At the DFT (r2SCAN) level, a Zn atom (with a share of the trapped electrons; neighbours O at 1.95, 1.95 and 2.04 Å; nearest metal Zn at 2.51 Å; 1.44 Å from the defect) at an O vacancy (charge 0; the missing O was bonded to 1 In, 1 Ga and 2 Zn; nearest metals Zn at 1.4 Å, Zn at 1.7 Å, In at 2.3 Å, Ga at 2.7 Å and Ga at 3.1 Å) in amorphous InGaZnO4 (cooled at 3 K/ps) (remark: not checked against measurements; a learned potential made the glass; includes a lasting rearrangement of the glass; with the core hole its sign may differ) shows an initial-state ΔBE(Zn 1s) vs. the Zn mean in the defect-free film of 0.78 eV and a ΔEB(Zn 1s, initial state) with respect to the same site in the defect-free cell of 0.65 eV. At the r²SCAN+rVV10 level, a free-standing (0001) film of 2 cation layers cut from wurtzite (P63mc) GaN (2×2 cell, with 1 × (N³⁻ added on the positive face and N³⁻ taken off on the negative face) per 35 Å² cell, faces named by its polarization as cut) (remark: not checked against measurements; the film left that phase as it relaxed, and what it became depends on the search; the phase may yet survive in DFT) shows an effective coordination number CN_eff for cation plane 1, starting from the surface with positive polarization charge of 3.8 and an effective coordination number CN_eff for cation plane 2, starting from the surface with positive polarization charge of 2.8. According to RPA@PBEsol//r²SCAN+rVV10, Hf(NMe2)4 adsorbed on bare Mo(110) (coverage 0.89 per nm², intact) (remark: not checked against measurements) has an E_slab+ads − E_slab − E_ads,free of -3.07 eV. According to HSE06 on r²SCAN+rVV10 geometries, ZrO2 (polar orthorhombic Pca2₁) doped with Ba on 3.12% of the cation sublattice and charge-balanced by vacancies on 1.56% of O sites ((001) film, in-plane biaxial strain 0%, a single quasi-random Zr31BaO63 configuration, best (lowest) unconstrained path found for reversing P in 32 f.u.) has a theoretical Eg (at the transition state) of 5.30 eV. At the r²SCAN-D4//ωB97X-D3(BJ) level, the gas-phase dissociation SeH(OEt) → SeH + OEt (remark: not checked against measurements; a structure keeps a stray imaginary mode) shows a 0 K bond dissociation energy of 1.96 eV. At the DFT-LDA level, the RP-type layered perovskite Sr3Ti2O7 (single-domain I4/mmm phase at 0 K, (001) thin film with +0.5% in-plane biaxial strain, axes as in the undistorted RP cell, a ≤ b, strain held fixed) (remark: the same calculation in r2SCAN+rVV10 missed its lab check) shows a relative permittivity normal to the film between −1 and +1 MV/cm of 25.9, a change in out-of-plane polarization from 0 to 1 MV/cm of 2.21 μC cm⁻² and a stored energy density at an out-of-plane field of 1 MV/cm of 1.10 J/cm³. At the r²SCAN+rVV10 level, the reaction Hf(OiPr)4 → Hf(OiPr)3* + OiPr* (Hf(OiPr)4 = tetraisopropoxohafnium) on a-Ta2O5 with an OH site density of 4.7 sites/nm² (1.27 nm² supercell) (remark: this method missed its lab check on barriers; crowded by its periodic images; one patch of a glass that a learned potential made; the adsorbed molecule has a nearly broken bond; the saddle may be that of another motion; the slab has a lower form) shows an activation barrier from the adsorbed state of 1.08 eV. At the r²SCAN+rVV10 level, polar orthorhombic (Pca21) ZrO2 with Ce on 9.38% of the cation sites (fully relaxed, single Zr29Ce3O64 SQS) (remark: not checked against measurements) shows an isotropic aggregate bulk modulus, (KV + KR)/2 of 209 GPa and a shear modulus G (VRH) of 102 GPa.